Computed values

At the rev-vdW-DF2 level, atomic Rh adsorbed on Al/Rh-terminated RhAl(110) shows an adsorbate net charge from Bader charge analysis of -1.00 e, a ΔΦ (after minus before adsorption) at one adsorbate per 1.01 nm² of -0.24 eV and a top harmonic vibrational frequency of the adsorbed species of 183 cm-1. According to r²SCAN+rVV10, AlCl3 on the GaN(0001) surface with three F atoms per four top-layer Ga (undissociated, 0.95 molecules/nm²) (remark: partly dissociated, with a bond stretched by over 18%; the slab has an unscreened polarization field; at best metastable, as a reacted form is lower in r2SCAN+rVV10; a bond of the surface opens) has a Q_Bader(adsorbate), net of 0.44 e and a VL shift upon adsorption of -0.30 eV.